Calculated properties

According to AM05, rhombohedral CuZr (space group R-3m) has an average DOS within approximately ±0.4 eV of the Fermi level of 1.107 states/eV per atom.
According to HSE06 hybrid DFT, a neutral Al self-interstitial in trigonal ordered AlSe0.75S0.25 (space group P3m1) (32-atom host supercell) (remark: doubtful) has a total spin moment per cell of 0.000 μB and a max. atomic spin moment ms of 0.000 μB.